Simulation summary

Within HSE, YNiB2 in Amm2 (+1.5% uniaxial strain along [100]) (remark: without LO-TO splitting) is found to have a highest zone-center phonon of 1032 cm⁻¹.

Li4RaSb2 in R-3m (+1% biaxial strain in the (0001) plane, other dimensions held) was studied in r²SCAN (remark: without LO-TO splitting), where its highest zone-center phonon equals 344 cm⁻¹.

Within HSE, GaVO4 in F-43m (on the lattice of AlVO4) (remark: without LO-TO splitting) is found to have a highest zone-center phonon of 1161 cm⁻¹.

Within LDA, BSi₂As in I4̄2d (under 3 GPa pressure) (remark: without LO-TO splitting) is found to have a highest zone-center phonon of 778 cm⁻¹.

SrHfP₂ in R3̄m was studied in HSE (remark: without LO-TO splitting), where its highest zone-center phonon equals 330 cm⁻¹.

Within GGA-PBEsol, Ba₂Ca₂SiGeS₈ in Pm (remark: without LO-TO splitting) is found to have a highest zone-center phonon of 544 cm⁻¹.

Within HSE, L10 TiAl (remark: without LO-TO splitting) is found to have a highest zone-center phonon of 298 cm⁻¹.

WSi in P213 was studied in r²SCAN (remark: without LO-TO splitting), where its highest zone-center phonon equals 445 cm⁻¹.